First-principles data

- cubic Ga₃Fe₁₃ (space group Pm-3m, No. 221): r2SCAN, for the best-conducting or the mean polarisation (remark: above a zero of ε1 at 5.72 eV that is too damped to count) lowest plasmon resonance energy (max-conductivity or avg. polarization) 16.11 eV
- tetragonal InCsTe₂ (space group I4/mcm, No. 140): r²SCAN density 5.15 g/cm3, E_coh per atom 2.83 eV atom⁻¹
- tetragonal Ti₂ON (space group P4/mmm, No. 123): r²SCAN ⟨σ_abs⟩/V over the 700–1350 nm band for a small sphere in H₂O 1.44 μm² per μm³, ⟨σ_abs⟩/V over the 400–700 nm band for a small sphere in H₂O 47.1 μm² per μm³
- tetragonal Al₂Zr₃O (space group P4/mbm, No. 127), (100) slab: r²SCAN (remark: perhaps lowered by a distortion) surface energy σ 1.5 J/m2